## ScRh₆Ir (space group P4/mmm)
r2SCAN results
unsigned quadrupole coupling constant (QCC) of Ir: 153 MHz
highest ν_NQR(Ir): 76.5 MHz

## CaYIrO₆ (space group P3̄1c)
r2SCAN results
Curie temperature TC: 125 K
spin-wave stiffness: 119 meV Å²
exchange stiffness constant: 0.77 pJ/m

## Ba₅Sb₃ (space group P6₃/mcm)
r2SCAN+rVV10 results
effective mass of electrons in the (001) plane: 1.1 m_0
effective electron mass in the c direction: 0.38 m_0

## FeNiIr₂ (space group I4̄m2)
r2SCAN + SOC results
MAE density: 3.89 MJ/m³
magnetocrystalline energy: 0.62 meV per magnetic atom
anisotropy field Ba: 11 T
magnetic hardness parameter √(K/(μ₀M_s²)): 2.44
theoretical maximum energy product: 163 kJ/m³

## Zr3Fe2Co (space group Cmmm)
r2SCAN + SOC results
MAE density: 0.22 MJ/m³
magnetocrystalline energy: 0.046 meV per magnetic atom
anisotropy field Ba: 2.6 T
magnetic hardness parameter √(K/(μ₀M_s²)): 2.45
theoretical maximum energy product: 9 kJ/m³

## Ti₆GaSn (space group Pm3̄)
r2SCAN results
paramagnetic Curie temperature θp: -6.9 K

## Cu₂Al₂Te₃Se (space group C2)
r2SCAN+rVV10 results
one-dimensional rms displacement of Cu atoms at 298 K: 0.127 Å
one-dimensional rms displacement of Al atoms at 298 K: 0.103 Å
one-dimensional rms displacement of Te atoms at 298 K: 0.099 Å
one-dimensional rms displacement of Se atoms at 298 K: 0.099 Å

## MgCd4Te5 (space group I-4m2)
r2SCAN+rVV10 results
centroid of the Mg-projected phonon DOS: 228 cm⁻¹
centroid of the Cd-projected phonon DOS: 95 cm⁻¹
centroid of the Te-projected phonon DOS: 104 cm⁻¹

## KGaP4O12 (space group C2/m), at 300 K
r2SCAN results
lattice contribution to the thermal conductivity along a within one grain of size 100 nm: 1.9 W m-1 K-1
single-grain lattice thermal conductivity κl (b axis, 100 nm grain): 0.89 W m-1 K-1
κL ∥ c (within one 100 nm grain): 1.6 W m-1 K-1

## NaScCl₄ (space group Pbcn), hole carriers
r2SCAN + SOC results
remark: The holes are so heavy that they may hop rather than move in bands, which the calculation assumes
maximum S²σ/τ at 300 K: 5.2 ×10¹⁰ W/(m K² s)
maximum S²σ/τ at 600 K: 7.2 ×10¹⁰ W/(m K² s)

## CsIr₂As₂ (space group I4/mmm)
r2SCAN results
unsigned quadrupole coupling constant (QCC) of Ir: 225 MHz
highest ν_NQR(Ir): 112 MHz

## TiPtSi (space group F-43m)
HSE06 + SOC results
intrinsic S at 900 K: -237 μV K⁻¹